Compound	System	Method	Remark	Switching barrier [meV per 5-atom cell]
an α-In2Se3-type monolayer of In2S3	uniform polarization reversal at fixed lattice	HSE06 on r²SCAN+rVV10 geometries	not checked against measurements; not at this method's own saddle	52.34
monolayer Ga2Se3 in the α-In2Se3 structure	under +4% biaxial strain, homogeneous polarization switching with fixed lattice constants	LDA	not checked against measurements	47.67
monolayer Ga2S3 in the α-In2Se3 structure	under +4% biaxial strain, homogeneous polarization switching with fixed lattice constants	HSE06 on r²SCAN+rVV10 geometries	not checked against measurements; not at this method's own saddle	10.24
single-layer In2Se3 (α-In2Se3 prototype)	under -2% biaxial strain, homogeneous polarization switching with fixed lattice constants	LDA	not checked against measurements	22.76